Calculated properties

The etch step (*O)4Si + HF(g) + HF(g) → (*O)3SiF + *OH + HF(g) (HF breaking the Si-O back bond, with a second HF as the proton's relay) on bare α-quartz SiO2(0001), closed by siloxane bridges (1.44 nm² slab model) was studied in rev-vdW-DF2//r²SCAN+rVV10 (remark: not checked against measurements), where its coadsorption energy E_coads of both reactant molecules (negative = bound) equals -0.62 eV, its ΔE (separated reactants → separated products) equals -1.03 eV and its energy of reaction from infinitely separated reactants to surface-bound products prior to desorption equals -0.69 eV.

the dissociation of adsorbed CH₂NH into adsorbed CH₂ and NH on the Al-terminated RuAl(100) surface was studied in harmonic transition-state theory on optB88-vdW//rev-vdW-DF2 (remark: the same calculation in rev-vdW-DF2 missed its lab check on barriers), where its log10 of the forward rate constant in s⁻¹ at 200 °C equals 0.6, its log10 of the forward rate constant in s⁻¹ at 300 °C equals 3.0, its log10 of the forward rate constant in s⁻¹ at 400 °C equals 4.6, its log10 of the backward rate constant in site⁻¹ s⁻¹ at 300 °C and unit coverages equals 2.8 and its base-10 logarithm of the reactive sticking coefficient at 300 °C equals -0.1.

Within DFT-PBEsol, Sn substituting for Ni at the Σ5 (310)[001] symmetric tilt grain boundary in CsCl-type NiAl (one solute atom per 0.78 nm²) (remark: not checked against measurements) is found to have a Δ(2γ_int) per solute atom in the Rice-Wang model, solute at its most stable site on either fracture surface (negative = embrittling) of -2.71 eV.

The reaction MoOF4 → MoOF3* + F* at a full inhibitor layer of acetylacetone (enol) (bound by Hacac → C5H7O2* + ½ H2; 3.3 per nm²) on bare Mo(110) (1.54 nm² cell) was studied in r²SCAN+rVV10 (remark: not checked against measurements; other bonds change too; the top may be a constrained point on the way into the layer), where its transition-state level, with the zero of energy at the separated reactants equals 0.05 eV.

Within transition-state theory on optB88-vdW//r²SCAN+rVV10, tricarbonyl(2,3-dimethylbutadiene)ruthenium adsorbed on a full inhibitor layer of acetic acid (bound by AcOH → C2H3O2* + ½ H2; 6.7 per nm²), less one molecule per cell, on clean Cu(111) (10 Pa gas pressure, 1.48 nm² cell) (remark: not checked against measurements; the inhibitors move aside, over an unknown barrier; with estimated vibrations) is found to have a log10(θ) at adsorption-desorption equilibrium for the intact molecule, 250 °C, reactions ignored of -7.8.

Within DFT-PBEsol, GaN in P63mc (wurtzite structure, in biaxial tension in (10-10), equal strains in the plane, free along its normal) (remark: not checked against measurements; in r2SCAN an instability sets in before the peak) is found to have a theoretical strength σth under biaxial loading (first maximum of true stress vs. strain) of 32.1 GPa and a biaxial engineering strain at peak stress of 16 %.

Cu on the Ga site (Cu_Ga) in monoclinic gallium oxide (1 × 10²⁰ neutral defects per cm³ on octahedral gallium sites, 2 unpaired spins each, mean over crystal directions) was studied in HSE06 (partly with r²SCAN force constants) + T-matrix and Boltzmann transport (remark: the same calculation in r2SCAN missed its lab check; leaves out scattering by the defect's spin or reorientation; probably a little high, from the phonon mesh), where its κL reduction at 300 K equals 2.1 % and its 1/κ_defective − 1/κ_pristine at 300 K equals 1.4 m K/kW.

the Σ73 (1 1 12)[1-10] symmetric tilt grain boundary in bcc Ta was studied in DFT-PBEsol (remark: not checked against measurements), where its work of separation into two free surfaces equals 4.80 J m-2.

an atomic H adsorbate on Si-terminated t-MoSi₂(112) with 4.8 preadsorbed Si/nm² (lateral cell area: 1.24 nm²) was studied in RPBE//rev-vdW-DF2 (remark: the same calculation in rev-vdW-DF2 missed its lab check on clean surfaces), where its reaction energy of formation from gaseous H₂ equals -0.42 eV and its change in adsorption energy relative to the clean surface (positive = weaker binding) equals 0.05 eV.

the elementary step SiH₂N(CH₃)₂* → N(CH₃)₂* + SiH₂* on Si-terminated PtSi(011) (b < a < c setting) was studied in harmonic transition-state theory on rev-vdW-DF2 (remark: this method missed its lab check on barriers), where its log10 of the forward rate constant in s⁻¹ at 200 °C equals 8.1, its log10 of the forward rate constant in s⁻¹ at 300 °C equals 9.0, its log10 of the forward rate constant in s⁻¹ at 400 °C equals 9.7 and its log10 of the backward rate constant in site⁻¹ s⁻¹ at 300 °C and unit coverages equals 8.3.

initially bare Si0.5Ge0.5(100), with buckled dimers (p(2×2)), after adsorbing 0.8 HF per nm² (A = 1.23 nm² per surface cell) was studied in r²SCAN+rVV10 (remark: from a provisional projection; one random arrangement of the alloy), where its ICOHP(F-Si), mean for added F bonded to 1 Si equals -7.97 eV and its mean F-Si bond order (ICOBI) for added F bonded to 1 Si equals 0.65.

Within DFT-r2SCAN, Sc-substituted polar orthorhombic Hf₀.₅Zr₀.₅O₂ with Sc on 6.25% of cation sites and 1.56% of the O sites vacant to compensate it ((001) film, in-plane biaxial strain +3%, a single quasi-random Hf₁₅Zr₁₅Sc₂O₆₃ configuration, best (lowest) unconstrained path found for reversing P in 32 f.u.) (remark: not checked against measurements; the path passes a structure below both polar states; its saddle is one of uniform reversal) is found to have a switching barrier Eb of 1.6 meV per formula unit.

Within r²SCAN-D4//ωB97X-D3(BJ), the gas-phase dissociative electron attachment e⁻ + MoMe(CO)3 → MoMe(CO)2⁻ + CO (remark: not checked against measurements; a ground state's spin is unsure) is found to have a thermochemical threshold Eth(0 K) of 0.42 eV.

Within ωB97M-V/C-PCM//B3LYP-D4 with no outer waters and a literature proton hydration energy, the reaction [Bi(OH)₂(H₂O)₄]⁺ ⇌ [Bi(OH)₃] + 3 H₂O + H⁺ in aqueous solution (remark: the same calculation in ωB97M-V/SMD missed its lab check) is found to have a −log₁₀ Ka (T = 25 °C) of 0.3.

Within PBE0-D3(BJ)/SMD//B3LYP-D4 with no outer waters, the aqueous conversion of [Hf(H2O)8]⁴⁺ (square antiprismatic, singlet) to [Hf(H2O)9]⁴⁺ (tricapped trigonal prismatic, singlet) (balanced with H2O(l)) (remark: not checked against measurements) is found to have a ΔG⦵ at 25 °C of 31.4 kJ/mol.

Within PBE0-D3(BJ), the gas-phase reaction Pd(acac)2 + NH3 → Pd(NH2)(acac) + Hacac (acac: acetylacetonato) (remark: not checked against measurements) is found to have a ΔH_rxn at 298 K of 160.7 kJ/mol and an entropy change of the reaction at 298 K and 1 bar of 70 J/(mol K).

The H–Mg complex (Hᵢ–Mg_Zn) in wurtzite zinc oxide in No. 186 (charge +1, Cs symmetry, local vibrational mode: the 7th highest of 7 found about its light atoms, in a phonon gap) was studied in DFT-r2SCAN (remark: its lab check passed, but had no case like this), where its ²⁴Mg → ²⁶Mg isotope shift of the harmonic frequency (defect Mg atom substituted) equals -4.0 cm⁻¹.

cubic Laves phase LaRh₂ (r2SCAN lattice parameters and atomic positions) was studied in HSE06 + Boltzmann transport with a constant mean free path (remark: the same calculation in r2SCAN missed its lab check), where its Hall carrier density at 295 K from the absolute value of the average Hall coefficient equals 2.34 ×10²² cm⁻³ and its μH(295 K) per nm of mean free path equals 1.49 cm²/(V s).

A Ga atom (neighbours O at 1.87, 1.90, 1.91, 2.01 and 2.02 Å; nearest metal Ga at 2.87 Å; 5.08 Å from the defect) at an O vacancy (charge +1; the missing O was bonded to 1 In, 2 Ga and 1 Zn; nearest metals Ga at 1.8 Å, Zn at 2.3 Å, Ga at 2.4 Å, In at 2.5 Å and Ga at 3.6 Å) in amorphous In-Ga-Zn-O (In:Ga:Zn = 1:2:1) was studied in HSE06 on r²SCAN geometries (remark: not checked against measurements; a learned potential made the glass; this method's Ga and In couplings were 30 to 70% too small in two measured radicals; the isotropic part lacks core polarization; this form is never the stable one in HSE06), where its Ga-69 isotropic HFCC equals 48.2 MHz, its gallium-69 principal hyperfine value of least magnitude equals 46.3 MHz, its intermediate-magnitude ⁶⁹Ga A-tensor principal component equals 46.6 MHz and its ⁶⁹Ga hyperfine tensor eigenvalue of greatest magnitude equals 51.7 MHz.

the gas-phase reaction Al(CF3)3 → Al(CF3)2 + CF3 was studied in a collision-limit estimate on ωB97M-V//PBE0-D3(BJ) (remark: not checked against measurements), where its log10(k∞,max/s⁻¹) at 200 °C equals -15.9, its log10(k∞,max/s⁻¹) at 300 °C equals -9.7 and its log10(k∞,max/s⁻¹) at 400 °C equals -5.3.

the wet-etch step in which aqueous HF₂⁻ breaks the Y-O bond of the Y₂O₃ cluster model YCl₂(H₂O)-OY(OH)₂(H₂O) (3 additional explicit water molecules, 1 M etchant, pathway in which the metal first binds the incoming group) was studied in ωB97M-V/C-PCM//B3LYP-D4 (remark: this method missed its lab check; includes the metal's uptake of water; the metal may hold too few waters; forms with a further bridge, which can be much lower, were left out), where its Gibbs free energy of the third intermediate (bond intact, new non-water ligand on the metal) relative to the separated reactants at 25 °C equals -199.4 kJ/mol, its ΔG(isolated reactants → Y–O cleavage TS4) at 25 °C equals -189.2 kJ/mol and its ΔG of the product complex vs. separated reactants (25 °C) equals -183.4 kJ/mol.

Within ωB97M-V//ωB97X-D3(BJ), gaseous TeOCl (name: chlorooxotellurium) (remark: a ground state's spin is unsure) is found to have a change in anion energy upon geometry optimization from the neutral structure of -0.20 eV.

Within DFT-HSE06, m-ZrO₂ (space group P21/c) with uncompensated oxygen vacancies at 4.69% of oxygen sites (relaxed lattice, Zr₃₂O₆₁ simulation cell) (remark: not checked against measurements) is found to have an average clamped static dielectric constant of 19.3, a mean electronic dielectric constant of 5.20, a minimum principal value of the static relative permittivity tensor at fixed strain of 16.1, a middle eigenvalue of the static dielectric tensor at fixed strain of 19.9 and a largest principal static dielectric constant at fixed strain of 21.8.

gaseous HfCl3(OH) (name: trichloro(hydroxo)hafnium) was studied in ωB97M-V without VV10//ωB97X-D3(BJ) (remark: not checked against measurements), where its average static electronic dipole polarizability equals 12.5 Å3.